First-principles data

| formula | symmetry | system | theory | remark | result | measured |
|---|---|---|---|---|---|---|
| TiCrCl6 | - | isolated sheet | LDA | - | electron affinity (EA) 5.36 eV | - |
| ScGe2SbSe5 | P3m1 | sheet, 1 layer | rev-vdW-DF2 | doubtful | IP 6.34 eV | - |
| anatase-type ZrO2 | I4_1/amd, #141 | (110) face, 7.1 Å thick film | GGA-PBE | - | surface energy γ 1.52 J/m² | ZrO2 (amorphous): mean surface energy 0.7 J/m² (surface enthalpy, derived from experimental data) |
| BaFI | - | isolated sheet | GGA-PBEsol | - | IP 6.84 eV | - |
| MoPt2 | Immm, #71 | (001) face, 12.4 Å thick film | MEAM (force field) | - | surface energy γ 2.66 J/m² | - |
| Pt3S2Se4 | P3m1, #156 | Sb atom occupying a S lattice site (site 2 of 2), 1 out of 8 | r²SCAN | doubtful: the average over energy may be far from the value at the Fermi level itself, and can even change the other way | density of states N(E) averaged over approximately E_F ± 0.4 eV 0.200 states/eV per atom | - |
| TiSi | Cmmm | As substituting for Si, under +0.8% of biaxial strain in the (010) plane, 1 in 16 | optB88-vdW | - | density of states N(E) averaged over approximately E_F ± 0.4 eV 0.612 states/eV per atom | - |
| Cs2InBiBr6 | Fm-3m, #225 | - | PET-OMat-S (machine-learned potential) | - | mean atomic volume 43.2 Å^3/atom | - |
| C16 Zr2Ni | I4/mcm | (101) surface, 10.0 Å film | GGA-PBEsol | - | surface energy γ 1.98 J/m² | - |
| YCuZnP2 | P3m1, #156 | neutral Cu-site vacancy, 30-site supercell, all Δμ = 0 relative to the elemental phases | GGA-PBE | doubtful: it includes the strain energy of another functional's geometry | energy of formation 0.74 eV | - |
| ordered Ta0.25Nb0.75Ru | - | (010) slab, thickness t ≈ 12 Å (ordered-cell indices), W substitution at the outermost Nb sites | GGA-PBEsol | - | E_vac − E_F 4.85 eV | - |
| PtZnO2 | P4/nmm | sheet, 1 layer | HSE06@PBE | - | theoretical minimum direct band gap 2.760 eV | - |
| Ir2PdNiSi4 | Pm | - | GGA-PBE | - | density of states N(E) averaged over approximately E_F ± 0.4 eV 0.260 states/eV per atom | - |
| marcasite-type RuSb2 | - | (010) face, 16.7 Å thick film | GGA-PBEsol | - | surface energy γ 1.35 J/m² | - |
| SnGeSSe | R3m, #160 | (11-20) face, 6.0 Å thick film | LDA | - | electron affinity (EA) 4.29 eV | - |
| LiScS2 | R-3m, #166 | (11-20) face, 3.7 Å thick film | GGA-PBEsol | - | electron affinity (EA) 3.43 eV | - |